Simulation summary

formula, symmetry, system, theory, remark, result
(11-20)-oriented Cd2Zn3S2Te3 surface, #160, 8.4 Å thick film, HSE06, -, IP 5.94 eV
Fe-Ir-Rh compound Fe2IrRh6, #12, "(001) face, 19.3 Å thick film", r2SCAN+rVV10, -, electronic DOS in a window of about ±0.2 eV centered on the Fermi energy 1.171 states/eV per atom; spin polarization near the Fermi level 14.07 %; highest spin moment of any atom 3.422 μB
Ca-Pt-Zn-Al compound CaPtZnAl2, #107, "point defect Au_Zn, 1 out of 9", r2SCAN+SOC, doubtful: it includes the strain energy of another functional's geometry, substitution energy -1.00 eV
Hf2SSe3, -, sheet, r2SCAN-L, -, IP 5.90 eV